First-principles data

crystal, symmetry, system, functional, enthalpy of formation [eV/atom], measured
MgBi₁.₇₈₆Ta₀.₂₁₄O₆, P4₂/mnm, randomly mixed alloy, DFT (r2SCAN), -1.57, -
Bi1 Mg2 O6 P1, Cmcm, -, DFT (r2SCAN), -2.50, -
BiIrS2, P3m1, -, r2SCAN+rVV10, -0.37, -
Ba1 Ca2 Ir1, Cmcm, -, r2SCAN+rVV10, -0.22, -
Rh₀.₇₅Ir₀.₂₅Si, Pnma, randomly mixed alloy, DFT (r2SCAN), -0.82, -
C₇H₉N₂NaO₆, P1̄, -, r2SCAN+rVV10, -0.58, -
YTi0.375V0.625O3, Pnma, random alloy, r2SCAN+U, -3.41, -
Tb₀.₅Lu₀.₅VO₄, I4₁/amd, randomly mixed alloy, DFT (r2SCAN), -3.28, -
MgRu2O6, P42/mnm, -, DFT (r2SCAN), -1.53, -
Ba1 Ca1 Ga1 Pd1, R3m, -, r2SCAN+rVV10, -0.53, -
Ag3 Br8 Mn1, C2/m, -, r2SCAN+U+rVV10, -0.53, -
Br1 Sb1 Se2 Sn1, P2₁/m, -, r2SCAN+rVV10, -0.44, -
Y₀.₅Gd₀.₅AlO₃, Pnma, randomly mixed alloy, DFT (r2SCAN), -3.61, -
BiSe₂ (bismuth diselenide), C2/m, -, r2SCAN+rVV10, -0.33, -
SrCrF4, I4/mcm, -, r2SCAN+U, -3.50, -
Br3 N1 Pu2, C2/m, -, r2SCAN+rVV10, -1.88, -
SrCr₀.₂₅Mo₀.₇₅O₄, I4₁/a, randomly mixed alloy, DFT (r2SCAN), -2.71, -
O8 Se1 Te3, P1̄, -, r2SCAN+rVV10, -1.04, -
sodalite-type Sr₄Al₆O₁₂Te, -, -, DFT (r2SCAN), -3.23, -
LuNiO₃ (lutetium nickelate), P2₁/c, -, r2SCAN+U, -2.48, -
Br4 I3 Ta3 Te1, P3m1, -, r2SCAN+rVV10, -0.78, -
Zn0.875Mg0.125GeAs2, I-42d, random alloy, DFT (r2SCAN), -0.24, -
Y₀.₁₂₅Gd₀.₈₇₅TaO₄, C2/c, randomly mixed alloy, DFT (r2SCAN), -3.51, -
LaAlO3, I4/mcm, -, DFT (r2SCAN), -3.62, "LaAlO3 (perovskite, R-3c): formation enthalpy = -1801.6 kJ/mol, or -3.7345 eV/atom (298 K)"
ScGe, Cmcm, -, DFT (r2SCAN), -0.90, -
wurtz-stannite Cu₂HgSiS₄, -, -, DFT (r2SCAN), -0.49, -
Sc₅Ge₂.₂₅Si₀.₇₅, P6₃/mcm, randomly mixed alloy, DFT (r2SCAN), -0.89, -
Ca₀.₅Ba₀.₅Al₄, I4/mmm, randomly mixed alloy, DFT (r2SCAN), -0.24, -
Ba₃NiNb₂O₉ (barium nickel niobate), P3̄m1, -, r2SCAN+U, -3.05, -
Cu₂GeTe₂.₂₆₇Se₀.₇₃₃, Imm2, randomly mixed alloy, r2SCAN+rVV10, -0.13, -
ScAs₀.₂₆₇Sb₀.₇₃₃, Fm3̄m, randomly mixed alloy, r2SCAN+rVV10, -1.23, -
LiTa₀.₇₅Nb₀.₂₅O₃, R3c, randomly mixed alloy, DFT (r2SCAN), -2.91, -